Computed values

Crystal & Symmetry & Functional & Highest spin magnetic moment among all atomic sites [μB] \\
\hline
Cd$_3$FeCu$_2$O$_6$ & C2/m, no. 12 & HSE12s & 3.634 \\
VAl2F4 & I4/mmm & DFT-LDA & 2.044 \\